DFT results

DFT-r2SCAN predicts that an O atom (bonded to 1 Ga and 2 Zn; 3.73 Å from the defect) at interstitial H (charge -1; as a hydroxyl; nearest metals Ga at 2.4 Å, Ga at 2.5 Å, Zn at 2.5 Å, Zn at 3.2 Å and In at 3.4 Å) in low-density a-InGaZnO₄ (ρ = 4.75 g/cm³) (remark: not checked against measurements; a learned potential made the glass; metals trap two of the electrons, and in HSE06 such forms are almost never as stable as charge +1; includes a lasting rearrangement of the glass; without the cell's charged background, about 0.2 eV higher per unit of positive charge; with the core hole its sign may differ) has an initial-state O 1s core-level binding energy shift relative to the O average in the defect-free film of 0.14 eV and an initial-state oxygen 1s core-electron binding energy minus that of the same atom without the defect of 0.12 eV.